First-principles data

4-atom Ni cluster on the W(110) surface, lowest-energy geometry found, no chemical reaction with the support | RPBE (remark: the same calculation in r2SCAN+rVV10 missed its lab check) | binding energy per atom against isolated adatoms (positive if bound) 0.16 eV | energy to detach one atom as an isolated adatom 0.24 eV | energy per atom relative to the bulk metal -0.34 eV | binding energy per atom against free atoms (positive if bound) 4.47 eV | energy to split into adsorbed clusters of 2 and 2 atoms 0.31 eV
uncovered (110) face of tantalum, C atom (in C2H3O; bonded to O and C, and to 3 Ta of the surface) of reacted acetic acid (split into C2H3O (on Ta) and OH (on Ta)), coverage 0.81 × 10¹⁴ cm⁻² | r2SCAN+rVV10 (remark: other products may be lower) | bond length C-O 1.47 Å | bond length C-C 1.50 Å | shortest bond length C-Ta (to the surface) 2.26 Å | longest bond length C-Ta (to the surface) 2.30 Å | height above the adsorbate-free surface's top heavy atom 1.5 Å
a-SiO₂ (4.1 OH/nm²), reaction O-H* + Ge2H6 → O-GeH2(GeH3)* + H2, 1.45 nm² supercell, gas pressure 10 Pa | transition-state theory on rev-vdW-DF2//r2SCAN+rVV10 (remark: this method missed its lab check on sticking probabilities; one patch of a glass that a learned potential made; the slab has a lower form) | Arrhenius activation energy of the reaction from the adsorbed state (250 °C) 1.58 eV | log10 of the rate constant of the reaction from the adsorbed state in s⁻¹ (250 °C) -3.5 | log10 of the reverse rate constant in s⁻¹ (250 °C) -5.3 | log10 of the reaction probability per collision (250 °C) -15.2
Ru (P6₃/mmc, No. 194), jump of one solute Ge atom into a neighboring Ru vacancy, jump vector (0.33, 0.67, 0.5) in fractional coordinates, jump length 2.64 Å | RPBE + a wind-force scattering model (remark: the same calculation in r2SCAN missed its lab check; its sign is often wrong in transition metals) | electron-wind coefficient K, the wind's effective charge times the resistivity (negative if pushed along the electron flow) (current along the jump) 88 μΩ cm
3C-SiC, silicon-site nickel, q = -1, S = 3/2, without phonon–carrier scattering, n_def = 1×10²⁰ cm⁻³ | r2SCAN + T-matrix and Boltzmann transport (remark: this method missed its lab check on dopants that give free carriers; leaves out scattering by the defect's spin or reorientation; may not be converged in the phonon mesh) | lattice thermal conductivity at 300 K (with only the defect's mass change) 311 W/(m K)
amorphous In-Ga oxide (In:Ga = 1:5), Ga atom (neighbours O at 1.84, 1.84, 1.85 and 1.90 Å; nearest metal Ga at 3.17 Å; 4.08 Å from the defect) at an O vacancy (charge +1; the missing O was bonded to 3 Ga; nearest metals Ga at 1.6 Å, Ga at 1.8 Å, Ga at 2.1 Å, Ga at 3.2 Å and Ga at 3.9 Å) | LAK on r2SCAN geometries (remark: a learned potential made the glass; this form is never the stable one in HSE06) | net s spin on the atom (in its PAW sphere) 0.004 electrons | net p spin on the atom (in its PAW sphere) 0.005 electrons | net d spin on the atom (in its PAW sphere) 0.001 electrons
MnP-type IrSi | r²SCAN (remark: not checked against measurements; the lattice has imaginary phonons at 295 K in one or more functionals) | ballistic conductance per area (across the (001) plane) 0.320 ×10¹⁵ S/m² | ballistic conductance per area (across the (100) plane) 0.192 ×10¹⁵ S/m² | ballistic conductance per area (across the (010) plane) 0.694 ×10¹⁵ S/m² | ballistic conductance per area (across the (110) plane) 0.606 ×10¹⁵ S/m² | ballistic conductance per area (across the (101) plane) 0.246 ×10¹⁵ S/m² | ballistic conductance per area (across the (011) plane) 0.643 ×10¹⁵ S/m²
In replacing B next to a vacant N site in a free-standing h-BN monolayer | rev-vdW-DF2 (remark: the conduction band edge is a weakly bound state; such values missed their lab check) | transition level below conduction band (+1/0) 3.48 eV | transition level below conduction band (0/-1) 1.85 eV
amorphous Si₃N₄ bearing 4.3 NH₂ groups and 4.3 NH groups per square nanometer, C atom (in C3H9Si; bonded to 3 H and Si; one of 3 alike) of the adsorbed product of the step N-H* + SiMe3(NMe2) → N-SiMe3* + HNMe2, coverage 0.86 × 10¹⁴ cm⁻² | r2SCAN on r2SCAN+rVV10 geometries (remark: one small patch, and a learned potential made the glass; the surface is metastable, as it has a lower form; the product may have lower forms) | Bader charge of C (ground state) -0.71 e | Bader charge of C (with the core hole, counting its charge) -1.39 e | adsorbate's gain of Bader electrons with the core hole (which overstates the charge transfer) 0.10 | range of the initial-state C 1s shifts over the like atoms (highest less lowest) 0.19 eV
rutile-type TiO₂ with 2 substitutional Al on the Ti sublattice and 1 vacancy on the O sublattice per 16-formula-unit cell, (101) layer lattice-matched by strain to IrO₂, lowest in energy of the arrangements tried, space group P1, parent rutile cell axes, single domain under constant strain at 0 K | PBEsol (remark: the same calculation in r2SCAN+rVV10 missed its lab check; the rutile cell can't hold a distortion that may lower it; functionals give different space groups; for one orientation of the dopants; seems to include a switch that may be irreversible; the cell is polar, so this may be a frozen ferroelectric's response; undoped rutile TiO2 comes out much too soft) | permittivity between fields of ±1 MV/cm (normal to the film) 227 | polarization induced by 1 MV/cm (normal to the film, in the stiffer sense) 13.03 μC/cm² | energy density stored at 1 MV/cm (normal to the film, in the stiffer sense) 5.14 J/cm³
a vacancy of Mo beside a vacancy of S in free-standing monolayer 2H-MoS2 | rev-vdW-DF2 (remark: not checked against measurements) | formation energy when neutral (from bcc Mo and α-S) 7.93 eV | formation energy when neutral (Mo-rich) 6.59 eV | formation energy when neutral (S-rich) 5.26 eV
the asymmetric 38.2° tilt grain boundary about [111], (0 1 -1)/(-5 8 -3) in fcc Cu | r²SCAN | radius of the largest interstitial hole, to the nearest nucleus 1.96 Å
amorphous phase of InGaZnO₄ (3 K/ps quench), Ga atom (bonded to 4 O; 3.68 Å from the defect) at an O vacancy holding two H (charge 0; as two H on metals; the missing O was bonded to 2 In, 1 Ga and 1 Zn; nearest metals Ga at 1.7 Å, Zn at 2.0 Å, In at 2.2 Å, In at 2.6 Å and Zn at 3.3 Å) | LAK on r2SCAN geometries (remark: such values missed their lab check; a learned potential made the glass) | quadrupole coupling C_Q of ⁷¹Ga -18.0 MHz
wet-etch step in which aqueous F⁻ breaks the Si-N bond of the SiCN cluster model Si(NH₂)₃-NHCH₃, associative pathway, 3 additional explicit waters, etchant concentration 1 mol/L | ωB97M-V/SMD//B3LYP-D4 (remark: this method missed its lab check) | electronic energy of the product complex relative to the separated reactants -76.0 kJ/mol
additional palladium atom in the amorphous WN matrix, atom relaxed after insertion at the largest voids, unweighted mean over sites | RPBE on r2SCAN geometries (remark: the same calculation in r2SCAN missed its lab check; a learned potential made the glass; the glass settled further at some sites; other atoms move most in some hops; single hops understate the barrier to diffusion) | barrier of the easiest single hop 1.35 eV | solution energy at the easiest hop's saddle (against bulk Pd) 2.37 eV
Mo(HBr)(NH)Br₂* → Mo(NH)Br₂* + HBr* on the Mo/N-terminated β-Mo₂N(001) surface | harmonic transition-state theory on RPBE//rev-vdW-DF2 (remark: the saddle has no imaginary mode on a rigid slab) | log10 of the forward rate constant in s⁻¹ (200 °C) 10.3 | log10 of the forward rate constant in s⁻¹ (300 °C) 10.7 | log10 of the forward rate constant in s⁻¹ (400 °C) 11.0 | log10 of the backward rate constant in s⁻¹ (300 °C, per site at unit coverages) 10.2
single gas-phase pair of neutral Ar and Zn atoms, lowest-energy state found, zero impact parameter, as a function of c.m. collision energy | scalar-relativistic CCSD(T) (remark: not checked against measurements) | distance of closest approach (at 1000 eV) 0.508 Å | distance of closest approach (at 3000 eV) 0.337 Å
the gas-phase protolysis SiCl4 + CH3CH(CH3)OH → SiCl3OCH(CH3)2 + HCl | transition-state theory with Eckart tunneling on PBE0-D3(BJ)//ωB97X-D3(BJ) (remark: the same calculation in ωB97M-V missed its lab check on rates; part of the path wasn't followed, so the barrier may be higher) | log10 of the rate constant in cm³ molecule⁻¹ s⁻¹ (100 °C, high-pressure limit) -22.6 | log10 of the rate constant in cm³ molecule⁻¹ s⁻¹ (200 °C, high-pressure limit) -21.0 | log10 of the rate constant in cm³ molecule⁻¹ s⁻¹ (300 °C, high-pressure limit) -20.0 | log10 of the rate constant in cm³ molecule⁻¹ s⁻¹ (400 °C, high-pressure limit) -19.2
first transition state in the aqueous cleavage of the Si-O bond of SiF3-OSiH3 (a cluster model of SiO2) by acid hydrolysis with H3O⁺, 3 further explicit waters, etchant at 1 mol/L, associative path; at this point: Si-O forms and H transfer | ωB97M-V/SMD//B3LYP-D4 | Si-O Wiberg bond order (bond to the leaving group) 0.75 | intrinsic atomic orbital charge on the central Si 2.07 e | intrinsic atomic orbital charge on the leaving O -1.02 e | Si-O Wiberg bond order (forming bond) 0.25
aqueous half-reaction [Ti(OH)(H2O)5]³⁺ + e⁻ ⇌ [Ti(OH)(H2O)5]²⁺ | r2SCAN-D4/SMD//B3LYP-D4 with no outer waters and a literature proton hydration energy (remark: the same calculation in ωB97M-V/SMD missed its lab check; the method's mean absolute error on like measurements is 0.26 V) | standard reduction potential vs SHE 0.72 V
the reaction CH3C* → CH3* + C* on Si-terminated C49-TiSi2(021) (axes a < c < b) | optB88-vdW//rev-vdW-DF2 (remark: not checked against measurements) | reaction energy (each species adsorbed separately) -0.43 eV
1,3-cyclohexadiene adsorbed on Mo(111), chd: 1,3-cyclohexadiene | optB88-vdW//rev-vdW-DF2 (remark: the same calculation in rev-vdW-DF2 missed its lab check) | adsorption energy (negative if bound) -2.37 eV | formation energy (against CH4(g) and H2(g)) 4.13 eV
gaseous SrI⁻, singlet, anion of: strontium monoiodide | ωB97X-D3(BJ) | zero-point energy 0.011 eV | harmonic wavenumber 169 cm-1
GaAs(110) surface with every top-layer Ga capped by one OH and every top-layer As capped by one H, reaction O-H* + HfCl4 → O-HfCl3* + HCl (first ligand exchange), 1.35 nm² simulation cell | ωB97M-V//r2SCAN+rVV10 (remark: r2SCAN+rVV10 missed its lab check on barriers) | activation barrier (from the adsorbed state) 0.71 eV | transition-state energy (relative to the separated reactants) -1.15 eV | reverse barrier (from the adsorbed products) 0.12 eV | overall barrier (largest rise from any state to a later one, desorption included) 0.79 eV